First-principles data

Task: estimate the RPBE + dilute-defect thermodynamics result for CuAl (C2/m, #12) (Al-rich by 0.2 at.%, β = 125°) (remark: the same calculation in r2SCAN missed its lab check on diffusion in compounds).
Answer: effective activation energy at 300 °C of diffusion by the Al vacancy, formation plus migration (along a) 1.88 eV, effective activation energy at 300 °C of diffusion by the Cu vacancy, formation plus migration (along a) 1.23 eV, effective activation energy at 300 °C of diffusion by the Al interstitial, formation plus migration (along a) 1.58 eV and effective activation energy at 300 °C of diffusion by the Cu interstitial, formation plus migration (along a) 2.04 eV

Task: estimate the RPBE + dilute-defect thermodynamics result for Al₄Ca (I4/mmm, #139) (Al-rich by 0.2 at.%) (remark: the same calculation in r2SCAN missed its lab check on diffusion in compounds).
Answer: effective activation energy at 300 °C of diffusion by the Al vacancy, formation plus migration (along c) 0.94 eV, effective activation energy at 300 °C of diffusion by the Ca antisite-vacancy pair, formation plus migration (along c) 4.90 eV and effective activation energy at 300 °C of diffusion by the Al interstitial, formation plus migration (along c) 2.20 eV

Task: estimate the r2SCAN + dilute-defect thermodynamics result for Mo3Al (Pm-3n) (0.2 at.% excess Al) (remark: this method missed its lab check on diffusion in compounds).
Answer: effective activation energy at 300 °C of diffusion by the Al vacancy, formation plus migration 8.24 eV, effective activation energy at 300 °C of diffusion by the Mo vacancy, formation plus migration 4.44 eV, effective activation energy at 300 °C of diffusion by the Al antisite-vacancy pair, formation plus migration 5.60 eV, effective activation energy at 300 °C of diffusion by the Mo antisite-vacancy pair, formation plus migration 10.64 eV, effective activation energy at 300 °C of diffusion by the Al interstitial, formation plus migration 6.30 eV and effective activation energy at 300 °C of diffusion by the Mo interstitial, formation plus migration 8.37 eV

Task: estimate the r2SCAN + dilute-defect thermodynamics result for Al₂Lu (Fd3̄m, #227) (Lu-rich by 0.2 at.%) (remark: this method missed its lab check on diffusion in compounds).
Answer: effective activation energy at 300 °C of diffusion by the Al vacancy, formation plus migration 1.98 eV, effective activation energy at 300 °C of diffusion by the Lu vacancy, formation plus migration 3.97 eV, effective activation energy at 300 °C of diffusion by the Al antisite-vacancy pair, formation plus migration 7.98 eV, effective activation energy at 300 °C of diffusion by the Lu antisite-vacancy pair, formation plus migration 2.03 eV, effective activation energy at 300 °C of diffusion by the divacancy, formation plus migration 4.74 eV and effective activation energy at 300 °C of diffusion by the Al interstitial, formation plus migration 4.89 eV

Q: What does r2SCAN + dilute-defect thermodynamics give for Al₂Ti (Cmmm, #65) (0.2 atomic percent excess titanium, in the setting with a shorter than b) (remark: this method missed its lab check on diffusion in compounds)?
A: The effective activation energy at 300 °C of diffusion by the Al vacancy, formation plus migration (along c) is 2.53 eV and the effective activation energy at 300 °C of diffusion by the Al interstitial, formation plus migration (along c) is 4.32 eV.

Q: What does RPBE + dilute-defect thermodynamics give for Cu₃Al (Pmmn, #59) (0.2 atomic percent excess aluminum, in the setting with a shorter than b) (remark: the same calculation in r2SCAN missed its lab check on diffusion in compounds)?
A: The effective activation energy at 300 °C of diffusion by the Al vacancy, formation plus migration (along c) is 5.10 eV, the effective activation energy at 300 °C of diffusion by the Cu vacancy, formation plus migration (along c) is 1.56 eV and the effective activation energy at 300 °C of diffusion by the Cu interstitial, formation plus migration (along c) is 3.05 eV.

Q: What does r2SCAN + dilute-defect thermodynamics give for Os₂Al₃ (I4/mmm, #139) (Al-rich by 0.2 at.%) (remark: this method missed its lab check on diffusion in compounds; uses lower magnetic states in which it wasn't relaxed)?
A: The effective activation energy at 300 °C of diffusion by the Al vacancy, formation plus migration (along c) is 5.27 eV.

Q: What does PBEsol + dilute-defect thermodynamics give for IrAl (Pm3̄m, #221) (Al-rich by 0.2 at.%) (remark: the same calculation in r2SCAN missed its lab check on diffusion in compounds; pairs of vacancies form at almost no cost in this crystal)?
A: The effective activation energy at 300 °C of diffusion by the Al vacancy, formation plus migration is 2.66 eV, the effective activation energy at 300 °C of diffusion by the Ir vacancy, formation plus migration is 4.55 eV, the effective activation energy at 300 °C of diffusion by the Al antisite-vacancy pair, formation plus migration is 6.42 eV, the effective activation energy at 300 °C of diffusion by the Ir antisite-vacancy pair, formation plus migration is 5.07 eV and the effective activation energy at 300 °C of diffusion by the Ir interstitial, formation plus migration is 8.39 eV.

Task: estimate the RPBE + dilute-defect thermodynamics result for Al₃Zr (zirconium trialuminide) (I4/mmm, #139) (D0_23 structure, 0.2 at.% excess Al) (remark: the same calculation in r2SCAN missed its lab check on diffusion in compounds).
Answer: effective activation energy at 300 °C of diffusion by the Al vacancy, formation plus migration (along c) 2.93 eV

Task: estimate the r2SCAN + dilute-defect thermodynamics result for Al₃Sc (scandium trialuminide) (Pm3̄m, #221) (Sc-rich by 0.2 at.%) (remark: this method missed its lab check on diffusion in compounds).
Answer: effective activation energy at 300 °C of diffusion by the Al vacancy, formation plus migration 1.87 eV, effective activation energy at 300 °C of diffusion by the Al antisite-vacancy pair, formation plus migration 9.78 eV, effective activation energy at 300 °C of diffusion by the Sc antisite-vacancy pair, formation plus migration 1.93 eV and effective activation energy at 300 °C of diffusion by the Sc interstitial, formation plus migration 3.73 eV

Task: estimate the r2SCAN + dilute-defect thermodynamics result for Zr₄Al₃ (P6/mmm, #191) (Al-rich by 0.2 at.%) (remark: this method missed its lab check on diffusion in compounds).
Answer: effective activation energy at 300 °C of diffusion by the Al vacancy, formation plus migration (in the basal plane) 4.21 eV

Q: What does r2SCAN + dilute-defect thermodynamics give for RhAl (rhodium aluminide) (Pm3̄m, #221) (Al-rich by 0.2 at.%) (remark: this method missed its lab check on diffusion in compounds)?
A: The effective activation energy at 300 °C of diffusion by the Al vacancy, formation plus migration is 3.89 eV, the effective activation energy at 300 °C of diffusion by the Rh vacancy, formation plus migration is 3.57 eV, the effective activation energy at 300 °C of diffusion by the Al antisite-vacancy pair, formation plus migration is 4.86 eV, the effective activation energy at 300 °C of diffusion by the Rh antisite-vacancy pair, formation plus migration is 8.19 eV, the effective activation energy at 300 °C of diffusion by the divacancy, formation plus migration is 3.98 eV and the effective activation energy at 300 °C of diffusion by the Rh interstitial, formation plus migration is 8.71 eV.

Task: estimate the r2SCAN + dilute-defect thermodynamics result for Ni₅Al₃ (Cmmm, #65) (0.2 atomic percent excess aluminum, in the setting with a shorter than b) (remark: this method missed its lab check on diffusion in compounds; a lower path may exist).
Answer: effective activation energy at 300 °C of diffusion by the Al vacancy, formation plus migration (along a) 4.29 eV, effective activation energy at 300 °C of diffusion by the Al antisite-vacancy pair, formation plus migration (along a) 3.20 eV, effective activation energy at 300 °C of diffusion by the divacancy, formation plus migration (along a) 4.18 eV and effective activation energy at 300 °C of diffusion by the Al interstitial, formation plus migration (along a) 4.88 eV

Task: estimate the RPBE + dilute-defect thermodynamics result for Al₂Ca (Fd3̄m, #227) (Al-rich by 0.2 at.%) (remark: the same calculation in r2SCAN missed its lab check on diffusion in compounds).
Answer: effective activation energy at 300 °C of diffusion by the Al vacancy, formation plus migration 2.33 eV, effective activation energy at 300 °C of diffusion by the Ca vacancy, formation plus migration 1.14 eV, effective activation energy at 300 °C of diffusion by the Al antisite-vacancy pair, formation plus migration 1.49 eV, effective activation energy at 300 °C of diffusion by the Ca antisite-vacancy pair, formation plus migration 5.17 eV, effective activation energy at 300 °C of diffusion by the divacancy, formation plus migration 2.64 eV and effective activation energy at 300 °C of diffusion by the Al interstitial, formation plus migration 2.46 eV

Task: estimate the RPBE + dilute-defect thermodynamics result for ZrAl (Cmcm) (0.2 at.% excess Al) (remark: the same calculation in r2SCAN missed its lab check on diffusion in compounds).
Answer: effective activation energy at 300 °C of diffusion by the Al vacancy, formation plus migration (along c) 3.55 eV, effective activation energy at 300 °C of diffusion by the Zr vacancy, formation plus migration (along c) 3.58 eV, effective activation energy at 300 °C of diffusion by the Al antisite-vacancy pair, formation plus migration (along c) 3.32 eV, effective activation energy at 300 °C of diffusion by the Zr antisite-vacancy pair, formation plus migration (along c) 5.51 eV, effective activation energy at 300 °C of diffusion by the Al interstitial, formation plus migration (along c) 3.15 eV and effective activation energy at 300 °C of diffusion by the Zr interstitial, formation plus migration (along c) 4.84 eV

Task: estimate the RPBE + dilute-defect thermodynamics result for PdAl (P2₁3, #198) (Al-rich by 0.2 at.%) (remark: the same calculation in r2SCAN missed its lab check on diffusion in compounds).
Answer: effective activation energy at 300 °C of diffusion by the Al vacancy, formation plus migration 3.22 eV, effective activation energy at 300 °C of diffusion by the Pd vacancy, formation plus migration 2.51 eV, effective activation energy at 300 °C of diffusion by the Al antisite-vacancy pair, formation plus migration 2.55 eV, effective activation energy at 300 °C of diffusion by the Pd antisite-vacancy pair, formation plus migration 5.98 eV, effective activation energy at 300 °C of diffusion by the divacancy, formation plus migration 3.58 eV and effective activation energy at 300 °C of diffusion by the Al interstitial, formation plus migration 2.80 eV

Task: estimate the r2SCAN + dilute-defect thermodynamics result for OsAl (Pm3̄m, #221) (Al-rich by 0.2 at.%) (remark: this method missed its lab check on diffusion in compounds; uses lower magnetic states in which it wasn't relaxed).
Answer: effective activation energy at 300 °C of diffusion by the Al vacancy, formation plus migration 5.83 eV, effective activation energy at 300 °C of diffusion by the Os vacancy, formation plus migration 3.85 eV, effective activation energy at 300 °C of diffusion by the Al antisite-vacancy pair, formation plus migration 3.74 eV and effective activation energy at 300 °C of diffusion by the Os interstitial, formation plus migration 7.06 eV